monoclinic ZrO2 (space group P21/c), F on O's site next to Si on Zr's site, charge -1, on the O site with 4 Zr at 2.15 to 2.27 Å / r2SCAN meta-GGA (remark: such values missed their lab check, which had only other elements) / ΔE_B(Zr 3d) w.r.t. perfect bulk (initial-state approx., 1 atom, 2.9 Å from defect center): -0.03 eV / ΔE_B(Zr 3d) w.r.t. perfect bulk (initial-state approx., 1 atom, 3.0 Å from defect center): -0.08 eV / ΔE_B(Zr 3d) w.r.t. perfect bulk (initial-state approx., 1 atom, 3.1 Å from defect center): -0.13 eV / initial-state contribution to the Zr 3d XPS binding-energy shift from the pristine crystal, averaged over 2 atoms 3.9 Å from the defect centre: -0.31 eV / ΔE_B(Zr 3d) w.r.t. perfect bulk (initial-state approx., 1 atom, 4.0 Å from defect center): -0.13 eV / ΔE_B(Zr 3d) w.r.t. perfect bulk (initial-state approx., 1 atom, 4.1 Å from defect center): -0.33 eV